| Compound | Symmetry | Functional | Electronic dielectric constant | Optical index n | Optical anisotropy Δn | sub-bandgap reflectance | αel [Å³ per formula unit] |
|---|---|---|---|---|---|---|---|
| tetragonal Al2GeSe | I-42d, tetragonal | DFT-HSE06 | 9.04 | 3.01 | 0.049 | 0.251 | 16.5 |